Calculated properties

## monoclinic Ca2HfTaP4 [P2/m, no. 10]
r²SCAN results
reflectance dip wavelength: 420 nm
reflectivity at the dip: 29 %

## D019 TiAl3
r²SCAN results
reflectance dip wavelength: 580 nm
reflectivity at the dip: 50 %